Calculations on CdHg2ZnTe4 (space group P-4m2) with r2SCAN meta-GGA yield a mean electron effective mass of 0.03 m_e.

Calculations on C14N2H6TeSe (space group No. 1) with HSE06+D3(BJ) (remark: doubtful: the cell isn't fully relaxed) yield a mean electron effective mass of 0.45 m_e.

With vdW-DF-C09, we obtain for WCl6 (tungsten hexachloride) (space group No. 148) (at 6 GPa) a mean electron effective mass of 0.83 m_e.

With DFT (PBEsol), we obtain for CuC2N3 (copper(I) dicyanamide) (space group No. 62) (at 12 GPa) a mean electron effective mass of 0.69 m_e.

With TASK, we obtain for Cs4Au2AsP (space group No. 38) (-0.8% uniaxial strain along [100]) a mean electron effective mass of 0.44 m_e.

With r2SCAN meta-GGA, we obtain for SrSn3Ti4O12 (space group No. 38) (at 4 GPa) (remark: doubtful) a mean electron effective mass of 1.07 m_e.

Calculations on In3GaTa4O16 (space group No. 5) with MS2 yield a mean electron effective mass of 1.05 m_e.

With PBEsol+D3, we obtain for CH4N2S (thiourea) (space group No. 26) a mean electron effective mass of 2.25 m_e.

Calculations on Ba3PbS4 (space group P4/mmm) with r2SCAN meta-GGA yield a mean electron effective mass of 0.27 m_e.

Calculations on C3F3BrN2S3 (space group No. 11) with r2SCAN+D3(BJ)+SOC yield a mean electron effective mass of 3.54 m_e.

With GLLB-SC, we obtain for N2O (laughing gas) (space group No. 62) (remark: doubtful) a mean electron effective mass of 4.83 m_e.

Calculations on C2HgN2 (space group No. 122) with HSE06+D3 yield a mean electron effective mass of 1.35 m_e.

With HSE06+D3, we obtain for SiCl4 (space group I-43m) (at 1.5 GPa) a mean electron effective mass of 0.65 m_e.

With r2SCAN meta-GGA, we obtain for CdV2O6 (cadmium metavanadate) (space group No. 38) a mean electron effective mass of 1.61 m_e.

Calculations on Ga5Al3TeSe7 (space group No. 156) (-0.75% biaxial strain in the (0001) plane) with r2SCAN+D3(BJ) yield a mean electron effective mass of 0.53 m_e.

With r2SCAN meta-GGA, we obtain for BeZn4Se4Te (space group No. 160) a mean electron effective mass of 0.14 m_e.